DFT results

Compound	System	Theory	Remark	Reaction energy per added molecule (on going from 2.04 to 2.44 per nm², negative if favourable) [eV]	Reaction energy per added molecule (on going from 2.44 to 3.05 per nm², negative if favourable) [eV]
4H-SiC(0001), with one OH on each top Si atom	ordered monolayer of the aminosilane C22H49NSi (O-H* + R-SiMe2(NMe2) → O-SiMe2R* + HNMe2, R = octadecyl)	rev-vdW-DF2	not checked against measurements; on the hexagonally stacked one of this polytype's two terraces; a small difference, which magnifies errors	-0.6	-1.2